Computed values

With r2SCAN, we obtain for melilite-type Ba₂MgGe₂O₇ a calculated band gap of 4.35 eV.

With HSEsol, we obtain for cubic Tl₂₄PbMg₃Cl₃₂ (space group Pm3̄m) a calculated band gap of 3.18 eV.

With HSE06, we obtain for monoclinic Li₂₃CuNb₈O₃₂ (space group Cm) a calculated band gap of 3.30 eV.

Calculations on Ag8Hg4NiGe3O16 (space group P1) with HSE06 yield a calculated band gap of 0.85 eV.

Calculations on rhombohedral InGeSe (space group R3̄m) with DD-RSH-CAM with spin-orbit coupling yield a calculated band gap of 0.91 eV.

With HSE06, we obtain for orthorhombic BaNd₂NiO₅ (space group Immm) (remark: 4f levels left out) a calculated band gap of 3.49 eV.

Calculations on Cs16Hg7BeI8Br24 (space group Cm) with HSEsol yield a calculated band gap of 3.60 eV.

Calculations on cubic ScMg₃ (space group Pm3̄m) with r2SCAN yield a calculated band gap of 0.00 eV.